Computed values

HF-mediated Si–N bond cleavage in the SiF3-N(SiH3)2 cluster model of SiN_x in water, 1 further explicit water, etchant at 1 mol/L, associative path by r2SCAN-D4/SMD//B3LYP-D4 (remark: this method missed its lab check) => Gibbs free energy of the third intermediate (adduct) relative to the separated reactants at 25 °C -16.4 kJ mol⁻¹, ΔG of the product complex vs. separated reactants (25 °C) -36.6 kJ mol⁻¹
ScAl intermetallic (space group Pm-3m), point defect Re_Sc, chemical potentials bounded by the elemental phases or spontaneous vacancy formation, competing compounds not considered by PBEsol on r2SCAN geometries (remark: not checked against measurements) => defect formation energy of dissolved Re, Sc-rich chemical potentials, bulk Re reference 1.89 eV, defect formation energy of dissolved Re, Al-rich chemical potentials, bulk Re reference 0.96 eV
HF2⁻-induced splitting of the In–O bond in a water-solvated indium silicate cluster (In(OH)2(H2O)-OSi(OH)3), alternative path (not the lowest found) with the incoming ligand adding to the metal first, 3 extra explicit waters, 1 M etchant by ωB97M-V/C-PCM//B3LYP-D4 (remark: this method missed its lab check; the metal has fewer neighbors than in many solids, so may react far more easily than its film; the metal may hold too few waters; ωB97M-V's barriers on metals are below measured ones; forms with a further bridge, which can be much lower, were left out) => maximum Gibbs energy rise from the reactants or any minimum to a later transition state at 25 °C 34.0 kJ mol⁻¹
amorphous Sc2O3 network, one Ne atom, at one cell's bottleneck, in a ring of 4 Sc and 4 O atoms, centred 1.54 Å from the nearest atom of the undisturbed glass, closest contact Ne to Sc 2.23 Å by rev-vdW-DF2 on r2SCAN+rVV10 geometries (remark: not checked against measurements; a learned potential made the glass; bonds of the glass change) => activation energy for permeation, from the gas phase to the top of the easiest path through the glass 2.65 eV, overall diffusion barrier along the optimal minimum-energy path (MEP) through the glass, referenced to the lowest-energy site 2.12 eV